Simulation summary

Ta2NbRu6Pt3 [C2/m], at 6 GPa by PBEsol -> lowest optical phonon at the zone centre (negative if imaginary) 100.5 cm⁻¹
intermetallic TaCu$_2$Al [No. 99] by PBEsol -> resistivity at 300 K 13.3 μΩ cm